Computed values

When Cl⁻ production by DEA to gas-phase SeO2Cl2 with SeO2Cl as the neutral fragment is calculated with PBE0-D3(BJ)//ωB97X-D3(BJ) (remark: not checked against measurements), the thermochemical threshold energy at 0 K is -1.53 eV. We ran PBE0-D3(BJ)//ωB97X-D3(BJ) on the gas-phase DI channel e⁻ + YF2 → 2e⁻ + YF⁺ + F (remark: not checked against measurements) and found that its thermochemical threshold energy at 0 K is 12.84 eV. We ran B2GP-PLYP-D3(BJ)//ωB97X-D3(BJ) on the gas-phase dissociative electron attachment e⁻ + Ru(EtCp)Et → Ru(EtCp) + C2H5⁻ (remark: not checked against measurements) and found that its thermochemical threshold energy at 0 K is 3.59 eV. When the gas-phase ion-pair formation e⁻ + SnCl2(NEt2) → SnCl(NEt2)⁺ + Cl⁻ + e⁻ is calculated with r²SCAN-D4//ωB97X-D3(BJ) (remark: not checked against measurements), the thermochemical threshold energy at 0 K is 6.36 eV. We ran PBE0-D3(BJ)//ωB97X-D3(BJ) on the gas-phase dissociative electron attachment e⁻ + SiH2(NMe2)2 → SiH2(NMe2) + NMe2⁻ (remark: not checked against measurements) and found that its thermochemical threshold energy at 0 K is 3.34 eV. We ran ωB97M-V//ωB97X-D3(BJ) on the gas-phase ion-pair formation e⁻ + TaH4 → TaH3⁺ + H⁻ + e⁻ (remark: not checked against measurements) and found that its thermochemical threshold energy at 0 K is 10.03 eV. We ran r²SCAN-D4//ωB97X-D3(BJ) on the gas-phase dissociative ionization e⁻ + NbCl5(AsH3) → NbCl5⁺ + AsH3 + 2 e⁻ (remark: not checked against measurements) and found that its thermochemical threshold energy at 0 K is 10.37 eV. When the gas-phase dissociative ionization e⁻ + Mo(EtCp)(CO)2(NO) → Mo(EtCp)(CO)2 + NO⁺ + 2 e⁻ is calculated with ωB97M-V//ωB97X-D3(BJ) (remark: not checked against measurements; far from the other functionals), the thermochemical threshold energy at 0 K is 12.44 eV. When the reaction GeH3(g) + e⁻ → GeH2⁺(g, loosely bound complex) + H⁻(g) + e⁻ is calculated with ωB97M-V//ωB97X-D3(BJ) (remark: not checked against measurements), the thermochemical threshold energy at 0 K is 10.33 eV. When the gas-phase dissociative ionization e⁻ + NHMe → NMe + H⁺ + 2 e⁻ (parent molecule: methylaminyl radical) is calculated with ωB97M-V//ωB97X-D3(BJ) (remark: not checked against measurements), the thermochemical threshold energy at 0 K is 17.03 eV. We ran PBE0-D3(BJ)//ωB97X-D3(BJ) on the gas-phase ion-pair formation e⁻ + CuCp(PMe3) → CuCp⁻ + PMe3⁺ + e⁻ (remark: not checked against measurements; a structure keeps a stray imaginary mode) and found that its thermochemical threshold energy at 0 K is 9.01 eV. We ran ωB97M-V//ωB97X-D3(BJ) on the gas-phase ion-pair formation e⁻ + MoMeF5 → MoF5⁻ + CH3⁺ + e⁻ (remark: not checked against measurements) and found that its thermochemical threshold energy at 0 K is 7.36 eV. We ran ωB97M-V//ωB97X-D3(BJ) on the gas-phase dissociative ionization e⁻ + OtBu → Me2CO⁺ + CH3 + 2 e⁻ (parent molecule: tert-butoxyl radical) (remark: not checked against measurements) and found that its thermochemical threshold energy at 0 K is 9.65 eV. When I⁻ production by DEA to gas-phase SiHClI with SiHCl as the neutral fragment is calculated with CCSD(T)//ωB97X-D3(BJ) (remark: not checked against measurements), the thermochemical threshold energy at 0 K is -1.13 eV. When the gas-phase dissociative ionization e⁻ + TiMeF3 → TiMeF2 + F⁺ + 2 e⁻ is calculated with r²SCAN-D4//ωB97X-D3(BJ) (remark: not checked against measurements), the thermochemical threshold energy at 0 K is 23.81 eV. When the gas-phase dissociative ionization e⁻ + TeH(OMe) → Te(OMe) + H⁺ + 2 e⁻ is calculated with r²SCAN-D4//ωB97X-D3(BJ) (remark: not checked against measurements), the thermochemical threshold energy at 0 K is 16.15 eV. We ran PBE0-D3(BJ)//ωB97X-D3(BJ) on the gas-phase dissociative electron attachment e⁻ + SiF2ClBr → SiF2Cl + Br⁻ (remark: not checked against measurements) and found that its thermochemical threshold energy at 0 K is 0.80 eV. When the gas-phase dissociative ionization e⁻ + Si(nPr)F3 → Si(nPr)F2 + F⁺ + 2 e⁻ is calculated with ωB97M-V//ωB97X-D3(BJ) (remark: not checked against measurements), the thermochemical threshold energy at 0 K is 24.50 eV. When the gas-phase dissociative ionization e⁻ + NEt → H2CN + CH3⁺ + 2 e⁻ (parent molecule: ethylnitrene) is calculated with r²SCAN-D4//ωB97X-D3(BJ) (remark: not checked against measurements), the thermochemical threshold energy at 0 K is 11.03 eV. When the gas-phase DI channel e⁻ + BFI → 2e⁻ + BF⁺ + I is calculated with ωB97M-V//ωB97X-D3(BJ) (remark: not checked against measurements), the thermochemical threshold energy at 0 K is 12.17 eV. When the gas-phase dissociative electron attachment e⁻ + InMeF → InMe⁻ + F is calculated with PBE0-D3(BJ)//ωB97X-D3(BJ) (remark: not checked against measurements), the thermochemical threshold energy at 0 K is 3.40 eV. We ran r²SCAN-D4//ωB97X-D3(BJ) on the gas-phase ion-pair dissociation e⁻ + Sn(SiCl3)Cl3 → Sn(SiCl3)Cl2⁺ + Cl⁻ + e⁻ (remark: not checked against measurements) and found that its thermochemical threshold energy at 0 K is 7.81 eV. We ran PBE0-D3(BJ)//ωB97X-D3(BJ) on the SeCl + Cl⁺ + 2e⁻ channel in the electron ionization of gas-phase SeCl2 (remark: not checked against measurements) and found that its thermochemical threshold energy at 0 K is 15.48 eV. When the gas-phase ion-pair formation e⁻ + CF3CF=CHF → CF3CFCF⁺ (rearranged) + H⁻ + e⁻ (parent molecule: (Z)-1,2,3,3,3-pentafluoropropene) is calculated with ωB97M-V//ωB97X-D3(BJ) (remark: not checked against measurements), the thermochemical threshold energy at 0 K is 11.52 eV. When the gas-phase ion-pair dissociation e⁻ + CoF(NH2) → Co(NH2)⁺ + F⁻ + e⁻ is calculated with ωB97M-V//ωB97X-D3(BJ) (remark: not checked against measurements), the thermochemical threshold energy at 0 K is 9.30 eV. When the gas-phase DI channel e⁻ + MoF5(NCO) → 2e⁻ + MoF4(NCO)⁺ + F is calculated with ωB97M-V//ωB97X-D3(BJ) (remark: not checked against measurements), the thermochemical threshold energy at 0 K is 12.87 eV. We ran r²SCAN-D4//ωB97X-D3(BJ) on the gas-phase dissociative ionization e⁻ + AlF3(NHMe2) → AlF3⁺ + HNMe2 + 2 e⁻ (remark: not checked against measurements) and found that its thermochemical threshold energy at 0 K is 15.72 eV. We ran B2GP-PLYP-D3(BJ)//ωB97X-D3(BJ) on dissociative electron attachment to gas-phase OF producing O⁻ and F (remark: not checked against measurements) and found that its thermochemical threshold energy at 0 K is 0.65 eV. We ran CCSD(T)//ωB97X-D3(BJ) on the gas-phase dissociative ionization e⁻ + RhF(CO)2 → Rh(CO)2⁺ + F + 2 e⁻ (remark: not checked against measurements; a ground state's spin is unsure) and found that its thermochemical threshold energy at 0 K is 12.27 eV. When the reaction Ru(O2CH)2(g) + e⁻ → Ru(O2CH)⁺(g) + O2CH⁻(g) + e⁻ is calculated with CCSD(T)//ωB97X-D3(BJ) (remark: not checked against measurements), the thermochemical threshold energy at 0 K is 8.94 eV. We ran PBE0-D3(BJ)//ωB97X-D3(BJ) on the gas-phase dissociative electron attachment e⁻ + Ir(SiH3)(CO)3 → Ir(CO)3 + SiH3⁻ (remark: not checked against measurements) and found that its thermochemical threshold energy at 0 K is 1.76 eV. We ran B2GP-PLYP-D3(BJ)//ωB97X-D3(BJ) on the gas-phase dissociative electron attachment e⁻ + BCl2(dmp) → BCl(dmp)⁻ (as loosely held pieces) + Cl (dmp: 3-dimethylaminopropyl) (remark: not checked against measurements) and found that its thermochemical threshold energy at 0 K is 5.45 eV.